Computed values

When triclinic Cu2Si2O5 (P1, No. 1) is calculated with r2SCAN+U+rVV10, the energy above the convex hull of competing phases is 89 meV per atom.

We ran HSE06 on rhombohedral Ga2(CO3)3 (R-3c, No. 167) and found that its net magnetic moment μ is 0.00 μB per atom.